Calculated properties

When one Ar atom in amorphous GeO2 (at one cell's lowest site, centred 2.87 Å from the nearest atom of the undisturbed glass, closest contact Ar to O 2.99 Å, at rest) is calculated with r2SCAN+rVV10 (remark: a learned potential made the glass), the Ar Bader charge is 0.00 e, the maximum displacement magnitude among the glass matrix atoms is 0.22 Å and the glass strain energy is 0.02 eV.